{"compound": "ZnZr3", "space_group": "P63/mmc", "method": "LDA", "volume [Å³ per atom]": 19.1}
{"compound": "MgCd2Zn3S6", "space_group": "Pmm2, #25", "method": "r²SCAN", "volume [Å³ per atom]": 21.9}
{"compound": "NaRhF6", "space_group": "R-3", "system": "-1.6% biaxial strain in the (0001) plane", "method": "r2SCAN+D3(BJ)", "volume [Å³ per atom]": 13.3}
{"compound": "Hg4O2TeS", "space_group": "Cm", "method": "HISS", "volume [Å³ per atom]": 22.3}